Simulation summary

1. CCHCCHCO adsorbed on Ru(0001): rev-vdW-DF2 shortest bond from adsorbate C to surface Ru 2.00 Å, shortest bond from adsorbate O to surface Ru 2.11 Å, longest C-C bond length within the adsorbate 1.46 Å, C-H bond length within the adsorbate 1.10 Å, C-O bond length within the adsorbate 1.31 Å